[rev-vdW-DF2] the reaction WOCl4* → WCl4* + O* on Si-terminated tetragonal WSi2(112) precovered with 12.1 O per nm², 1.24 nm² cell (remark: the barrier may be far too high, as the path may not begin at the reactant's lowest pose; the surface itself rearranges; the layer rearranges into a higher form than its reference, and a lower one may exist; may include a further rebuilding of the surface): W-O bond length in the transition state (breaking bond) = 3.01 Å, ν_imag of the transition state (magnitude, slab frozen) = 37 cm-1, Bader charge on the adsorbate in the transition state (net) = -2.39 e, ΔZPE‡ (forward) = 0.00 eV